compound  case  functional  remark  minimum stable defect charge q [e]
ferroelectric orthorhombic HfO₂  nearest-neighbor La(Hf)–La(Hf) pair  HSE06  shallow levels aren't counted  -2
sapphire (Al₂O₃)  N(O)  HSE06  shallow levels aren't counted  -1